First-principles data

r2SCAN gives In3AlN3As (space group Pmm2) a volume of 16.9 Å³/atom. optB86b-vdW predicts that ScNi4Al (space group Cmmm) has a volume of 13.1 Å³/atom. r2SCAN gives chalcopyrite CdSnAs2 a volume of 28.4 Å³/atom. r2SCAN predicts that chalcopyrite ZnSiN2 (under 5 GPa) has a volume of 10.0 Å³/atom. HISS gives AgFe2IO6 (space group R3) a volume of 12.3 Å³/atom. HSE06 gives MnCo4Al2In (space group Pmmm) (remark: doubtful) a volume of 14.0 Å³/atom. MACE-MPA-0 (machine-learned potential) predicts that Ta2WNi (space group P4/mmm) has a volume of 15.8 Å³/atom. PET-OMat-S (machine-learned potential) gives Cr4PtGaS8 (space group F-43m) a volume of 17.9 Å³/atom.